Task: estimate the PBEsol result for an α-In2Se3 monolayer (under -1% biaxial strain, homogeneous polarization switching with fixed lattice constants) (remark: not checked against measurements).
Answer: switching barrier 31.80 meV per 5-atom cell

Task: estimate the HSE06 on r2SCAN+rVV10 geometries result for monolayer In2S3 in the α-In2Se3 structure (under +1% biaxial strain, homogeneous polarization switching with fixed lattice constants) (remark: not checked against measurements; not at this method's own saddle).
Answer: switching barrier 78.90 meV per 5-atom cell

Q: What does HSE06 on r2SCAN+rVV10 geometries give for an α-In2Se3-type monolayer of Ga2S3 (at +1% biaxial strain, uniform polarization reversal at fixed lattice) (remark: not checked against measurements; not at this method's own saddle)?
A: The switching barrier is 55.21 meV per 5-atom cell.

Q: What does r2SCAN+rVV10 give for monolayer Ga2Se3 in the α-In2Se3 structure (under +4% biaxial strain, homogeneous polarization switching with fixed lattice constants) (remark: not checked against measurements)?
A: The switching barrier is 12.55 meV per 5-atom cell.